Calculated properties

Crystal & Case & Functional & Remark & Fraction of the mode's kinetic energy on a nearby C atom (largest contribution among 4 such atoms) & Kinetic energy fraction of the mode localized on the larger contributor of the 2 Si neighbors at 1.68 Å from the defect O & Lower of the kinetic energy distribution (KED) fractions for the 2 silicon atoms 1.68 Å from the defect's oxygen & Modal KE fraction (nearby C, 2nd highest value of 4) & Mode kinetic energy fraction on the 3rd-largest contributor of 4 nearby C atoms & Proportion of the vibrational mode's kinetic energy localised on the nitrogen of the defect \\
\hline
4H-SiC & $\mathrm{O_{i}}$-$\mathrm{N_{C}}$ complex, 4H polytype, charge -1, Cs symmetry, local vibrational mode: the 2nd highest of 2 found about its light atoms, mostly of atoms other than the defect's O and N, in a phonon gap & r²SCAN & further local modes may be missing & 0.18 & 0.10 & 0.09 & 0.08 & 0.07 & 0.06 \\